* Au3CuCl4 in I-42m: AM05 calculated Eg 0.00 eV
* monoclinic MgVI4 in P2/m, monoclinic: r²SCAN+D3(BJ) largest local spin magnetic moment μ_spin 2.794 Bohr magnetons
* Mg4GeS5 in I4: PET-MAD-S 1.6 (machine-learned potential) G_VRH 48.79 GPa, Young's modulus (Voigt–Reuss–Hill average) 119.8 GPa, elastic constant C11 145.3 GPa, elastic constant C12 43.26 GPa, elastic constant C13 36.12 GPa, elastic constant C33 139.9 GPa
* PtCuAl2 in I4/mmm: PBEsol room-temperature resistivity 10.1 micro-ohm cm
* rhombohedral MgSnTe2 in R-3m, rhombohedral, at 2 GPa: SOGGA density of states within about 0.2 eV of the Fermi energy 0.044 states/eV per atom
* LaMgGa2Al in I-4m2: BEEF-vdW density of states within about 0.2 eV of the Fermi energy 0.536 states/eV per atom
* Sr2Au3Ge in R-3m, -1.5% biaxial strain in the (0001) plane: PBEsol calculated Eg 0.00 eV
* tetragonal KHI2 in I4/mcm, tetragonal, +1.5% (001) biaxial strain: PET-OMat-S (machine-learned potential) lowest ω_opt(Γ) (< 0 if imaginary) 32.32 cm⁻¹